Calculated properties

## H-covered Si(001)-2×1, band of the scissor of SiH2 bonded to two Si (2 modes per cell) at the reacting site before the step H* + H* → H2(g) (with both atoms from the first of two neighbouring top atoms that aren't dimerised (SiH-H and SiH-H); each site atom also has an outer H), 2.4 nm² cell
rev-vdW-DF2 results
harmonic wavenumber (intensity-weighted mean): 881 cm-1